Relaxed structures from a DFT study of C on Al's site next to a vacancy of O in Al2O3 (R-3c)

They can include metastable forms and reference structures, such as a clean host or a free molecule. Learned potentials proposed many of the starting structures, and made any amorphous part.

A periodic cell (Al75CO113, charge -4, net moment 1 μB), relaxed in HSE06:
189
Lattice="4.7596 10.9917 -4.3321 7.1393 -9.6178 -4.3321 -11.8989 -1.374 -4.3321" pbc="T T T"
Al 0.018 -0.029 -11.054
Al 2.392 1.382 -10.593
Al -0.04 -2.718 -10.55
Al -2.387 1.32 -10.55
O -3.109 -5.47 -9.769
O -0.912 -4.151 -9.781
O -3.16 -3.02 -9.795
O 1.662 -2.862 -9.756
O -0.573 -1.22 -9.805
O 4.034 -1.248 -9.754
O 1.527 0.037 -9.765
O 6.218 0.003 -9.75
O -3.407 0.106 -9.789
O -0.721 1.279 -9.764
O 4.046 1.274 -9.755
O -3.109 2.87 -9.754
O 1.656 2.848 -9.744
O -0.922 4.11 -9.744
O -3.121 5.373 -9.742
Al -4.738 -5.51 -8.926
Al -0.019 -5.48 -8.901
Al 7.141 -1.374 -8.891
Al 2.364 -1.348 -8.91
Al -4.774 2.703 -8.912
Al -0.004 2.719 -8.897
Al 4.763 2.75 -8.904
Al -2.397 6.853 -8.902
Al -2.394 -4.028 -8.469
Al -0.114 -0.077 -8.458
Al -4.762 -8.264 -8.422
Al 2.37 -4.102 -8.418
Al -4.589 -0.128 -8.399
Al 4.769 0.004 -8.423
Al 9.517 0.001 -8.412
Al -2.396 4.112 -8.42
Al 2.368 4.101 -8.434
Al -4.755 8.249 -8.431
O -3.827 -9.628 -7.591
O -6.407 -8.364 -7.588
O -1.65 -8.351 -7.584
O -4.035 -6.798 -7.578
O 0.724 -6.75 -7.577
O -6.235 -5.53 -7.589
O -1.466 -5.489 -7.589
O 3.299 -5.469 -7.563
O -4.079 -4.309 -7.64
O 0.736 -4.233 -7.574
O 5.496 -4.232 -7.581
O -6.434 -2.652 -7.591
O -1.558 -2.717 -7.608
O 7.86 -2.656 -7.626
O 3.136 -2.629 -7.594
O 0.965 -1.374 -7.602
O 5.684 -1.37 -7.586
O 10.444 -1.38 -7.595
O -6.396 -0.119 -7.588
O 3.131 -0.105 -7.58
O 7.859 -0.112 -7.59
O -4.047 1.536 -7.592
O 0.721 1.473 -7.586
O 5.489 1.489 -7.585
O 10.253 1.49 -7.594
O 3.298 2.74 -7.586
O -6.234 2.763 -7.579
O -1.458 2.771 -7.571
O 8.053 2.76 -7.621
O -4.051 4.038 -7.593
O 0.729 3.998 -7.573
O 5.472 4.022 -7.599
O -6.412 5.609 -7.588
O -1.667 5.596 -7.568
O 3.104 5.58 -7.574
O -3.837 6.876 -7.583
O -6.386 8.132 -7.63
O -1.655 8.121 -7.575
O -4.007 9.735 -7.597
O -1.623 0.021 -7.517
O 0.898 6.823 -7.492
Al -2.622 -1.383 -7.113
Al -4.801 -2.771 -6.783
Al -7.115 1.37 -6.751
Al 2.368 1.357 -6.751
Al -7.136 -6.898 -6.731
Al -2.381 -6.857 -6.749
Al 2.374 -6.852 -6.726
Al -0.016 -2.715 -6.707
Al 4.771 -2.735 -6.738
Al 9.493 -2.75 -6.724
Al -2.397 1.403 -6.691
Al 7.151 1.402 -6.697
Al -4.777 5.507 -6.733
Al -0.016 5.473 -6.718
Al 4.758 5.501 -6.736
Al -2.366 9.626 -6.742
Al 2.391 -9.607 -6.266
Al -4.765 -5.505 -6.269
Al -0.002 -5.478 -6.265
Al 4.766 -5.503 -6.256
Al -7.14 -1.356 -6.261
Al 2.369 -1.391 -6.251
Al -9.511 2.727 -6.263
Al 0 2.736 -6.262
Al -4.746 2.76 -6.254
Al 4.749 2.751 -6.262
Al -2.384 6.882 -6.255
Al 7.137 6.859 -6.254
Al 7.184 -1.368 -6.23
Al 2.366 6.871 -6.245
C -3.339 -2.801 -5.5
O 4.037 -9.73 -5.42
O 1.643 -8.132 -5.408
O 6.413 -8.142 -5.422
O -0.921 -6.875 -5.422
O 3.845 -6.861 -5.408
O -3.117 -5.659 -5.407
O 1.657 -5.627 -5.41
O 6.417 -5.623 -5.421
O -5.552 -4.066 -5.419
O -0.675 -4.04 -5.369
O 4.054 -4.029 -5.408
O 1.588 -2.827 -5.425
O 6.2 -2.767 -5.433
O -8.062 -2.748 -5.415
O -2.594 -1.71 -5.372
O -10.233 -1.481 -5.411
O -5.553 -1.461 -5.393
O -0.344 -1.501 -5.396
O 4.038 -1.483 -5.415
O -7.881 0.121 -5.422
O 1.698 0.139 -5.409
O 6.409 0.092 -5.41
O -3.251 0.458 -5.388
O -10.44 1.352 -5.424
O -5.72 1.404 -5.409
O -0.909 1.427 -5.369
O 3.845 1.38 -5.415
O -7.875 2.637 -5.414
O 1.659 2.641 -5.42
O 6.345 2.675 -5.444
O -3.101 2.796 -5.43
O -5.495 4.243 -5.41
O -0.717 4.244 -5.407
O 4.018 4.238 -5.424
O -3.304 5.531 -5.407
O 1.463 5.481 -5.399
O 6.211 5.488 -5.418
O -0.747 6.756 -5.404
O 4.031 6.752 -5.41
O 6.425 8.342 -5.409
O 1.647 8.359 -5.414
O 3.838 9.615 -5.418
Al 4.756 -8.251 -4.556
Al 2.41 -4.153 -4.565
Al -9.518 -0.003 -4.571
Al -4.755 0.003 -4.602
Al 0.001 0.005 -4.603
Al 4.782 0.014 -4.574
Al 2.383 4.118 -4.57
Al -2.377 4.174 -4.565
Al 4.762 8.25 -4.558
Al -2.351 -4.168 -4.547
Al 2.375 -6.881 -4.095
Al -4.758 -2.804 -4.084
Al 4.766 -2.769 -4.104
Al 0.044 -2.723 -4.105
Al -7.137 1.387 -4.102
Al -2.412 1.402 -4.092
Al 2.39 1.367 -4.103
Al 0.011 5.489 -4.094
Al 4.757 5.503 -4.089
O -1.448 0.004 -3.261
O 3.117 2.852 -3.254
O 0.919 4.096 -3.26
O 3.102 5.375 -3.26
O 3.109 -5.398 -3.247
O 0.941 -4.126 -3.235
O -1.622 -2.89 -3.212
O 3.134 -2.874 -3.231
O -4.057 -1.252 -3.232
O 0.769 -1.266 -3.183
O -6.225 0.019 -3.245
O 3.311 0.001 -3.244
O -4.044 1.298 -3.186
O 0.744 1.26 -3.248
O -1.657 2.873 -3.235
Al -2.377 -1.381 -2.456
Al 2.401 -1.384 -2.396
Al -0.001 2.732 -2.408
Al 0.009 -0.019 -1.937

A periodic cell (Al75CO113, charge -3), relaxed in HSE06:
189
Lattice="4.7596 10.9917 -4.3321 7.1393 -9.6178 -4.3321 -11.8989 -1.374 -4.3321" pbc="T T T"
Al -0.003 -0.01 -11.111
Al -0.024 -2.751 -10.581
Al -2.372 1.382 -10.612
Al 2.38 1.368 -10.61
O -3.102 -5.385 -9.732
O -0.917 -4.14 -9.717
O -3.122 -2.865 -9.724
O 1.649 -2.878 -9.738
O -0.732 -1.259 -9.742
O 4.034 -1.271 -9.739
O -3.31 0.005 -9.749
O 1.459 0.003 -9.744
O 6.205 -0.001 -9.741
O -0.725 1.266 -9.747
O 4.03 1.268 -9.735
O -3.108 2.858 -9.737
O 1.657 2.866 -9.749
O -0.907 4.129 -9.734
O -3.082 5.366 -9.74
Al -4.764 -5.471 -8.896
Al -0.001 -5.511 -8.901
Al -2.384 -1.371 -8.912
Al 2.377 -1.375 -8.909
Al 7.112 -1.4 -8.889
Al 0.007 2.748 -8.908
Al -4.754 2.75 -8.91
Al 4.756 2.753 -8.905
Al -2.352 6.859 -8.898
Al -4.802 -8.225 -8.445
Al -2.375 -4.124 -8.418
Al 2.379 -4.126 -8.418
Al 9.47 -0.078 -8.44
Al -4.763 0 -8.426
Al 0 0.006 -8.445
Al 4.756 0.003 -8.424
Al -2.371 4.12 -8.423
Al 2.382 4.141 -8.42
Al -4.707 8.267 -8.447
O -3.837 -9.616 -7.579
O -1.657 -8.351 -7.576
O 0.714 -6.761 -7.583
O -4.033 -6.75 -7.569
O -6.216 -5.472 -7.553
O -1.466 -5.501 -7.569
O 3.295 -5.492 -7.584
O -4.026 -4.227 -7.572
O 0.717 -4.247 -7.592
O 5.479 -4.234 -7.583
O -6.402 -2.633 -7.586
O -1.651 -2.638 -7.589
O 3.115 -2.635 -7.595
O -3.84 -1.38 -7.598
O 0.923 -1.373 -7.605
O 5.668 -1.377 -7.576
O -6.404 -0.108 -7.583
O -1.656 -0.111 -7.608
O 3.114 -0.111 -7.596
O 7.841 -0.116 -7.559
O -4.034 1.496 -7.6
O 0.733 1.495 -7.606
O 5.489 1.488 -7.581
O 10.223 1.499 -7.562
O -6.217 2.739 -7.585
O 8.049 2.75 -7.585
O -1.454 2.753 -7.593
O 3.308 2.755 -7.592
O -4.026 4.011 -7.58
O 0.733 4.021 -7.586
O 5.488 4.013 -7.583
O -6.389 5.556 -7.566
O -1.634 5.602 -7.575
O 3.111 5.633 -7.581
O -3.813 6.862 -7.562
O 0.926 6.887 -7.574
O -1.624 8.128 -7.554
O -6.425 -8.326 -7.527
O 7.835 -2.667 -7.528
O 10.437 -1.43 -7.486
O -6.36 8.102 -7.525
O -4.003 9.732 -7.532
Al -7.132 -6.861 -6.728
Al -2.387 -6.877 -6.737
Al 2.38 -6.865 -6.745
Al 4.751 -2.757 -6.728
Al 9.508 -2.77 -6.721
Al -4.762 -2.738 -6.732
Al 0.003 -2.741 -6.747
Al -7.148 1.364 -6.737
Al -2.374 1.375 -6.748
Al 2.377 1.372 -6.749
Al 7.142 1.381 -6.739
Al -4.744 5.492 -6.725
Al 0.021 5.502 -6.718
Al 4.758 5.506 -6.737
Al -2.375 9.613 -6.728
Al 2.364 -9.616 -6.271
Al -4.75 -5.493 -6.252
Al -0.006 -5.493 -6.258
Al -2.371 -1.361 -6.268
Al 2.367 -1.371 -6.253
Al -9.553 2.725 -6.267
Al -4.757 2.743 -6.262
Al 0.006 2.739 -6.255
Al 4.76 2.748 -6.263
Al -2.377 6.861 -6.253
Al 7.176 6.875 -6.285
Al 4.798 -5.513 -6.242
Al -7.168 -1.397 -6.248
Al 7.132 -1.373 -6.246
Al 2.377 6.972 -6.231
O 3.991 -9.69 -5.476
O 1.471 -2.808 -5.511
O -0.733 -1.485 -5.451
O -3.168 0.121 -5.508
O 1.669 0.134 -5.473
O -0.926 1.366 -5.466
O 1.679 2.664 -5.473
O 1.633 -8.129 -5.422
O 6.339 -7.928 -5.355
O -0.924 -6.863 -5.411
O 3.81 -6.857 -5.415
O -3.103 -5.596 -5.405
O 1.64 -5.608 -5.418
O 6.41 -5.51 -5.394
O -5.46 -4.011 -5.402
O -0.739 -4.012 -5.417
O 4.034 -4.012 -5.419
O -7.967 -2.782 -5.389
O -3.299 -2.734 -5.417
O 6.203 -2.724 -5.396
O -10.075 -1.542 -5.364
O -5.493 -1.483 -5.424
O 4.022 -1.484 -5.418
O -7.86 0.12 -5.413
O 6.401 0.117 -5.412
O -10.435 1.366 -5.421
O -5.697 1.383 -5.428
O 3.852 1.377 -5.427
O -7.882 2.635 -5.419
O -3.11 2.637 -5.432
O 6.409 2.64 -5.42
O -5.487 4.22 -5.413
O -0.725 4.225 -5.414
O 4.033 4.221 -5.416
O -3.3 5.483 -5.413
O 1.459 5.504 -5.413
O 6.229 5.489 -5.424
O -0.747 6.736 -5.398
O 4.044 6.716 -5.404
O 6.516 8.3 -5.399
O 1.584 8.278 -5.311
C 3.902 9.559 -5.246
Al 4.783 -8.266 -4.615
Al 2.38 -4.111 -4.584
Al -9.562 -0.039 -4.613
Al -4.773 0.016 -4.594
Al 4.75 0.001 -4.562
Al -2.378 4.099 -4.56
Al 2.365 4.119 -4.577
Al -2.378 -4.097 -4.547
Al 0.033 -0.004 -4.451
Al 4.915 8.135 -4.539
Al 2.388 -6.87 -4.101
Al -0.001 -2.752 -4.114
Al -4.748 -2.73 -4.082
Al 4.743 -2.74 -4.074
Al -2.345 1.324 -4.113
Al -7.165 1.364 -4.095
Al 2.376 1.372 -4.115
Al 0.001 5.466 -4.064
Al 4.746 5.46 -4.095
O 0.866 -1.356 -3.507
O 0.751 1.312 -3.396
O 3.115 -5.385 -3.25
O 0.922 -4.135 -3.264
O 3.111 -2.864 -3.254
O -4.048 -1.226 -3.282
O 3.318 0.007 -3.257
O -4.08 1.289 -3.292
O -1.659 2.86 -3.259
O 3.119 2.856 -3.265
O -1.658 -2.787 -3.244
O -6.235 0 -3.25
O 0.92 4.095 -3.244
O 3.102 5.367 -3.244
Al -2.267 -0.905 -2.745
Al 2.237 -1.298 -2.401
Al -0.003 2.562 -2.394
O -0.726 -0.618 -1.853

A periodic cell (Al75CO113, charge -2, net moment 1 μB), relaxed in HSE06:
189
Lattice="4.7596 10.9917 -4.3321 7.1393 -9.6178 -4.3321 -11.8989 -1.374 -4.3321" pbc="T T T"
Al -0.024 -0.013 -11.081
Al -0.026 -2.735 -10.577
Al -2.378 1.347 -10.59
Al 2.366 1.382 -10.59
O -0.91 -4.161 -9.796
O -3.107 -2.872 -9.765
O -0.72 -1.246 -9.76
O -3.321 0.009 -9.768
O -0.701 1.303 -9.797
O 1.657 2.891 -9.752
O -3.111 -5.391 -9.737
O 1.647 -2.881 -9.739
O 4.004 -1.272 -9.74
O 1.467 0.013 -9.742
O 6.16 -0.005 -9.697
O 4.01 1.273 -9.743
O -3.098 2.856 -9.736
O -0.917 4.14 -9.749
O -3.113 5.372 -9.741
Al -4.753 -5.479 -8.894
Al 0.001 -5.488 -8.909
Al 2.364 -1.38 -8.896
Al 7.139 -1.384 -8.885
Al -4.756 2.746 -8.905
Al 0.008 2.759 -8.923
Al 4.754 2.754 -8.912
Al -2.408 6.858 -8.902
Al -2.395 -1.373 -8.711
Al 9.522 -0.01 -8.59
Al -4.777 -0.002 -8.465
Al 0.003 -0.002 -8.456
Al -4.763 -8.235 -8.415
Al -2.377 -4.112 -8.447
Al 2.359 -4.124 -8.403
Al 4.756 -0.005 -8.404
Al -2.376 4.121 -8.426
Al 2.385 4.149 -8.424
Al -4.767 8.24 -8.409
O -1.626 -2.705 -7.696
O -3.958 -1.368 -7.725
O -1.608 -0.031 -7.707
O -3.833 -9.612 -7.582
O -6.414 -8.34 -7.589
O -1.658 -8.348 -7.581
O 0.743 -6.771 -7.59
O -4.03 -6.743 -7.573
O -6.214 -5.487 -7.571
O -1.451 -5.511 -7.6
O 3.309 -5.524 -7.596
O 0.721 -4.234 -7.576
O 5.482 -4.235 -7.581
O 7.843 -2.664 -7.554
O -6.426 -2.628 -7.584
O 3.118 -2.649 -7.583
O 0.936 -1.372 -7.587
O 5.67 -1.389 -7.578
O 10.455 -1.374 -7.589
O -6.44 -0.103 -7.601
O 3.113 -0.113 -7.576
O 7.861 -0.119 -7.598
O -4.019 1.455 -7.551
O 0.735 1.501 -7.586
O 5.483 1.507 -7.589
O 10.242 1.497 -7.597
O -6.21 2.74 -7.582
O -1.445 2.762 -7.586
O 3.297 2.761 -7.585
O 8.051 2.772 -7.573
O -4.019 3.987 -7.566
O 0.729 4.024 -7.59
O 5.484 4.021 -7.589
O -6.403 5.592 -7.585
O -1.655 5.6 -7.576
O 3.105 5.624 -7.58
O -3.854 6.844 -7.575
O 0.919 6.878 -7.601
O -1.721 8.108 -7.556
O -4.034 9.733 -7.575
O -4.026 -4.203 -7.544
O -6.383 8.125 -7.55
Al -2.311 1.312 -6.85
Al -4.716 -2.624 -6.76
Al 7.162 1.361 -6.757
Al -7.129 -6.874 -6.736
Al -2.372 -6.851 -6.744
Al 2.387 -6.907 -6.746
Al -0.152 -2.653 -6.736
Al 4.762 -2.744 -6.729
Al 9.517 -2.715 -6.749
Al -7.146 1.367 -6.747
Al 2.385 1.372 -6.743
Al -4.778 5.476 -6.728
Al 0.006 5.504 -6.738
Al 4.748 5.508 -6.74
Al -2.4 9.625 -6.714
Al -4.76 -5.455 -6.258
Al 0.014 -5.463 -6.274
Al -7.19 -1.384 -6.28
Al 2.357 -1.403 -6.252
Al -4.75 2.707 -6.258
Al -0.003 2.742 -6.273
Al -9.513 2.766 -6.26
Al 4.767 2.753 -6.265
Al 7.135 6.868 -6.256
Al 2.4 -9.673 -6.193
Al 4.776 -5.493 -6.247
Al 7.158 -1.359 -6.249
Al -2.402 6.862 -6.248
Al 2.369 6.932 -6.229
O 6.359 0.128 -5.479
O 4.008 -9.683 -5.383
O 1.653 -8.14 -5.429
O 6.43 -8.113 -5.406
O -0.917 -6.852 -5.421
O 3.846 -6.875 -5.435
O -3.102 -5.554 -5.418
O 1.664 -5.624 -5.419
O 6.422 -5.596 -5.407
O -5.492 -4.006 -5.388
O -0.737 -4.008 -5.428
O 4.056 -4.023 -5.409
O -8.087 -2.763 -5.409
O 1.547 -2.801 -5.397
O 6.217 -2.739 -5.401
O -10.239 -1.481 -5.396
O -5.637 -1.523 -5.388
O -0.511 -1.513 -5.353
O 4.024 -1.492 -5.414
O -7.891 0.118 -5.424
O 1.681 0.129 -5.419
O -5.687 1.346 -5.422
O -0.98 1.324 -5.429
O -10.43 1.388 -5.411
O 3.835 1.388 -5.42
O -3.102 2.522 -5.402
O -7.86 2.633 -5.422
O 1.638 2.644 -5.423
O 6.404 2.654 -5.412
O -5.475 4.205 -5.413
O -0.741 4.212 -5.416
O 4.029 4.235 -5.419
O -3.307 5.471 -5.416
O 1.446 5.491 -5.425
O 6.223 5.49 -5.414
O -0.746 6.743 -5.415
O 4.038 6.754 -5.421
O 6.418 8.34 -5.399
O 3.905 9.618 -5.353
O -3.393 -2.472 -5.325
O 1.62 8.279 -5.333
C -3.063 -0.966 -5.067
Al 4.762 -8.258 -4.566
Al -2.356 -4.078 -4.57
Al 2.413 -4.146 -4.571
Al -4.848 -0.077 -4.581
Al -9.526 0.001 -4.567
Al 0.036 -0.02 -4.591
Al 4.757 -0.001 -4.587
Al -2.385 4.126 -4.571
Al 2.374 4.129 -4.579
Al 4.757 8.249 -4.557
Al 2.379 -6.874 -4.096
Al -4.87 -2.784 -4.067
Al 0.089 -2.731 -4.133
Al 4.768 -2.735 -4.081
Al -7.153 1.376 -4.092
Al 2.385 1.378 -4.095
Al -0.002 5.496 -4.086
Al 4.757 5.498 -4.093
Al -2.317 1.454 -4.035
O -1.624 -2.874 -3.282
O -3.988 1.192 -3.294
O 0.756 1.281 -3.26
O 3.108 2.869 -3.258
O 3.099 5.384 -3.26
O 3.119 -5.392 -3.25
O 0.936 -4.131 -3.247
O 3.127 -2.871 -3.226
Al -2.446 -1.294 -3.228
O 0.757 -1.258 -3.199
O -6.249 0.011 -3.238
O 3.29 -0.005 -3.249
O -1.375 0.114 -3.208
O -1.62 2.894 -3.237
O 0.923 4.123 -3.249
O -4.238 -1.394 -3.056
Al 2.376 -1.385 -2.385
Al 0.038 2.739 -2.387
Al -0.014 -0.04 -1.879

A periodic cell (Al75CO113, charge +2, net moment 1 μB), relaxed in HSE06:
189
Lattice="4.7596 10.9917 -4.3321 7.1393 -9.6178 -4.3321 -11.8989 -1.374 -4.3321" pbc="T T T"
Al -0.015 -0.003 -11.071
Al -2.315 -4.22 -10.979
Al 0.003 -2.75 -10.612
Al 2.377 1.307 -10.581
Al -2.376 1.396 -10.603
O -3.144 -5.463 -9.863
O -0.82 -4.162 -9.875
O -3.313 0.035 -9.75
O -3.1 2.872 -9.754
O -3.081 5.396 -9.762
O 1.659 -2.872 -9.748
O -0.743 -1.264 -9.731
O 4.034 -1.261 -9.746
O 1.448 -0.025 -9.737
O 6.22 0.003 -9.733
O -0.737 1.25 -9.735
O 4.025 1.262 -9.746
O 1.633 2.804 -9.695
O -0.912 4.102 -9.738
O -3.082 -2.874 -9.527
Al 0.079 -5.441 -9.079
Al -4.688 -5.515 -8.988
Al 2.384 -1.394 -8.907
Al 7.151 -1.379 -8.898
Al -2.37 -1.227 -8.895
Al -0.026 2.718 -8.865
Al 4.763 2.739 -8.908
Al -4.752 2.763 -8.917
Al -2.374 6.885 -8.906
Al -4.765 -8.248 -8.448
Al 2.393 -4.121 -8.445
Al -4.794 0.034 -8.417
Al 0.02 -0.01 -8.417
Al 4.756 -0.008 -8.42
Al 9.528 -0.02 -8.408
Al -2.376 4.131 -8.421
Al 2.378 4.119 -8.353
Al -4.763 8.243 -8.429
C -2.768 -3.527 -8.301
O -3.878 -3.974 -7.679
O -3.843 -9.609 -7.566
O -6.398 -8.343 -7.582
O -1.682 -8.33 -7.564
O -3.99 -6.703 -7.586
O 0.622 -6.686 -7.572
O -6.121 -5.456 -7.571
O 3.284 -5.489 -7.579
O 0.607 -4.28 -7.608
O 5.493 -4.236 -7.572
O -1.867 -2.699 -7.637
O 3.089 -2.653 -7.571
O -6.412 -2.616 -7.575
O 0.885 -1.418 -7.584
O 5.677 -1.381 -7.575
O 10.425 -1.385 -7.554
O -6.429 -0.097 -7.573
O -1.646 -0.126 -7.558
O 3.092 -0.131 -7.584
O -4.027 1.502 -7.582
O 0.723 1.473 -7.568
O 5.49 1.484 -7.584
O 10.244 1.488 -7.578
O -1.455 2.75 -7.577
O 3.309 2.743 -7.595
O 8.063 2.75 -7.583
O -6.214 2.759 -7.576
O -4.019 4.018 -7.599
O 0.729 4.012 -7.58
O 5.483 4.016 -7.614
O -6.371 5.616 -7.635
O -1.638 5.619 -7.591
O 3.111 5.609 -7.602
O -3.823 6.882 -7.589
O 0.925 6.861 -7.594
O -6.414 8.135 -7.579
O -1.642 8.138 -7.58
O -4.035 9.737 -7.578
O 7.892 -2.617 -7.535
O -3.864 -1.289 -7.541
O 7.886 -0.128 -7.528
Al -4.74 5.509 -6.77
Al -7.127 -6.861 -6.743
Al 2.396 -6.872 -6.74
Al -0.02 -2.784 -6.734
Al 4.751 -2.759 -6.736
Al -4.807 -2.64 -6.685
Al -7.142 1.388 -6.739
Al -2.379 1.397 -6.728
Al 2.379 1.359 -6.734
Al 7.138 1.379 -6.736
Al -0.001 5.496 -6.72
Al 4.767 5.494 -6.74
Al -2.374 9.622 -6.737
Al -2.511 -7.042 -6.6
Al 4.766 -5.501 -6.254
Al 2.37 -1.388 -6.254
Al 7.1 -1.382 -6.273
Al -7.175 -1.346 -6.25
Al -9.54 2.717 -6.282
Al -4.737 2.743 -6.278
Al 4.759 2.743 -6.258
Al -2.367 6.875 -6.253
Al 2.377 -9.616 -6.244
Al -4.797 -5.529 -6.209
Al 0.127 -5.506 -6.159
Al -2.445 -1.315 -6.2
Al 0.003 2.746 -6.232
Al 2.382 6.87 -6.249
Al 7.151 6.873 -6.25
O -0.96 -6.836 -5.479
O -3.103 -5.601 -5.488
O -0.775 -4.059 -5.496
O -0.762 -1.527 -5.458
O 4.023 -9.736 -5.405
O 1.638 -8.11 -5.432
O 6.404 -8.142 -5.42
O 3.843 -6.877 -5.416
O 1.711 -5.598 -5.398
O 6.411 -5.622 -5.413
O -5.462 -3.996 -5.446
O 4.057 -4.01 -5.401
O 1.434 -2.779 -5.426
O -8.061 -2.737 -5.413
O -3.319 -2.716 -5.396
O 6.24 -2.743 -5.398
O -10.254 -1.491 -5.416
O -5.517 -1.458 -5.393
O 4.032 -1.495 -5.416
O -7.885 0.14 -5.4
O -3.134 0.147 -5.392
O 1.641 0.093 -5.42
O 6.416 0.111 -5.405
O -10.456 1.354 -5.416
O -5.702 1.409 -5.401
O -0.929 1.365 -5.415
O 3.834 1.365 -5.424
O -3.101 2.646 -5.418
O 1.662 2.625 -5.425
O 6.406 2.644 -5.416
O -7.901 2.675 -5.37
O -5.423 4.236 -5.438
O -0.725 4.236 -5.418
O 4.036 4.228 -5.438
O -3.285 5.506 -5.417
O 1.461 5.498 -5.419
O 6.224 5.492 -5.436
O -0.717 6.761 -5.404
O 4.036 6.756 -5.432
O 1.651 8.355 -5.416
O 6.416 8.361 -5.431
O 3.835 9.609 -5.416
Al 4.761 -8.257 -4.58
Al -2.396 -4.117 -4.575
Al -9.539 -0.006 -4.577
Al -4.792 0.031 -4.551
Al -0.007 -0.01 -4.579
Al 4.751 0 -4.573
Al -2.368 4.13 -4.578
Al 2.388 4.12 -4.581
Al 4.762 8.235 -4.578
Al 2.417 -4.101 -4.549
Al 2.401 -6.869 -4.081
Al 0.004 -2.75 -4.078
Al -4.753 -2.733 -4.06
Al 4.793 -2.739 -4.087
Al -7.173 1.4 -4.084
Al -2.385 1.38 -4.083
Al 2.373 1.37 -4.09
Al 0.021 5.502 -4.067
Al 4.764 5.499 -4.103
O 0.924 -4.128 -3.27
O -1.652 -2.867 -3.268
O 3.126 -2.857 -3.253
O 0.723 -1.27 -3.266
O -1.465 -0.012 -3.26
O 0.721 1.247 -3.257
O 0.914 4.081 -3.292
O 3.122 5.348 -3.286
O 3.131 -5.373 -3.248
O -4.041 -1.247 -3.238
O -6.234 0.027 -3.238
O 3.295 0.001 -3.248
O -4.047 1.277 -3.248
O 3.111 2.847 -3.243
O -1.662 2.861 -3.249
Al -2.384 -1.375 -2.398
Al 2.378 -1.376 -2.41
Al -0.006 2.734 -2.426
Al -0.005 -0.007 -1.928
